r2SCAN+rVV10 predicts that an N atom (in N2, which has no bond to the surface; bonded to N; one of 2 alike) of reacted N2O (split into N2 (with no bond to the surface) and O (on P)) on bare InP(110) (coverage 0.68 per nm²) (remark: other products may be lower) has a N–N bond length of 1.09 Å and a z − z(top heavy atom of the adsorbate-free surface) of 2.7 Å.
HSE06 at r2SCAN's lattice predicts that interstitial N in BN in F-43m (charge +1, D2d symmetry) has a N-N bond distance at the defect site of 1.236 Å.